Computed values

## Cu₄SiP (space group R3̄m)
DFT-r2SCAN results
bulk resistivity × MFP, c direction: 8.509 10⁻¹⁶ Ω m²